Computed values

Formula	Space group	Case	observed	Theory	Remark	Result
W4Ge3Si5	Amm2	-	-	r2SCAN+rVV10	-	electronic DOS in a window of about ±0.4 eV centered on the Fermi energy 0.144 states/eV per atom
TaNbO5	P2/m	point defect Hf_Ta, site fraction 1/4	-	r2SCAN meta-GGA	-	computed width of the largest electronic gap close to EF 2.550 eV; computed highest occupied to lowest unoccupied eigenvalue gap 0.000 eV
marcasite-type ruthenium diantimonide	-	point defect Ru_Sb^0, +0.8% biaxial strain in the (001) plane, 24-atom supercell	-	DFT (PBE)	-	total spin magnetic moment of the cell 1.011 Bohr magnetons; largest local magnetic moment (spin contribution) 0.565 Bohr magnetons
MnPtSeS3	-	two-dimensional crystal	-	DFT (PBE)	-	formation energy per atom -0.42 eV per atom
AgCuIn4	I422	-	-	SevenNet-0 (machine-learned potential)	-	formation energy per atom -0.01 eV per atom
CoPtGeSi (010) surface	Pmc21	6.0-Å-thick slab	-	r2SCAN meta-GGA	-	E_vac − EF 4.60 eV
2H-AuAlO2 (11-20) surface	P63/mmc	7.3-Å-thick slab	-	MACE-MPA-0 (machine-learned potential)	-	specific surface energy 1.15 J m-2
Bi2InSbTe6	-	point defect Sb_Bi^0 (site 1 of 2) in a sheet, 20-site supercell	-	PW91	doubtful	conduction band minimum below the vacuum level 4.93 eV
In2SeS	P63mc	two-dimensional crystal, 1-layer-thick film	-	r2SCAN+D3(BJ)	doubtful: it includes the strain energy of another functional's geometry	formation energy per atom -0.66 eV per atom
Al5InN6 (010) surface	C2/m	4.4-Å-thick slab	-	r2SCAN meta-GGA	doubtful: it includes the strain energy of another functional's geometry	specific surface energy 3.88 J m-2
In3AlGa2Se6	-	two-dimensional crystal	-	r2SCAN meta-GGA	doubtful	conduction band minimum below the vacuum level 4.45 eV
NiAs-type AlAs	P63/mmc	(11-20) surface, 3.7 Å film	-	DFT (PBEsol)	-	E_vac − EF 5.58 eV
zinc-blende indium antimonide	-	-	formation enthalpy -30.5 kJ/mol, or -0.158 eV/atom (cubic, 298 K)	r2SCAN meta-GGA	-	formation energy per atom -0.24 eV per atom
AuNiSn	I4/mmm	-	-	r2SCAN meta-GGA	-	unit cell dimension a 4.064 Å; lattice parameter c 12.56 Å; crystal density 11.98 g/cc; avg. NN distance rNN 2.680 Å; shortest interatomic distance 2.662 Å
GeSi9	Cm	neutral Li interstitial, 30-atom cell	-	DFT (PBEsol)	-	computed width of the largest electronic gap close to EF 0.567 eV; computed highest occupied to lowest unoccupied eigenvalue gap 0.000 eV
MnP-type nickel monosilicide	-	point defect Ge_Si, dopant: Ge, 6.25%	-	DFT-LDA	-	electronic DOS in a window of about ±0.4 eV centered on the Fermi energy 0.274 states/eV per atom